At the r²SCAN level, an O atom (bonded to 3 In and 1 Ga; 2.72 Å from the defect) at an O vacancy holding one H (charge -1; as H on metal; the missing O was bonded to 2 In and 2 Zn; nearest metals Zn at 1.8 Å, In at 2.1 Å, Zn at 2.1 Å, In at 2.4 Å and Ga at 3.3 Å) in amorphous InGaZnO4 quenched at 270 K/ps (remark: not checked against measurements; a learned potential made the glass; it may ionize in a larger cell; metals trap two of the electrons, and in HSE06 such forms are almost never as stable as charge +1; without the cell's charged background, about 0.2 eV higher per unit of positive charge; with the core hole its sign may differ) shows an O 1s XPS binding energy shift (initial-state approximation) referenced to the mean of all O sites in the defect-free film of 0.39 eV and a ΔEB(O 1s, initial state) with respect to the same site in the defect-free cell of 0.37 eV.
At the r²SCAN level, an O atom (bonded to 2 In and 2 Zn; 3.13 Å from the defect) at an O vacancy holding two H (charge 0; as two H on metals; the missing O was bonded to 2 In and 2 Zn; nearest metals Zn at 2.0 Å, In at 2.1 Å, In at 2.2 Å, Zn at 2.5 Å and Zn at 3.4 Å) in amorphous In-Ga-Zn oxide (In:Ga:Zn = 2:1:1) (remark: not checked against measurements; a learned potential made the glass; with the core hole its sign may differ) shows an O 1s XPS binding energy shift (initial-state approximation) referenced to the mean of all O sites in the defect-free film of 0.38 eV and a ΔEB(O 1s, initial state) with respect to the same site in the defect-free cell of 0.29 eV.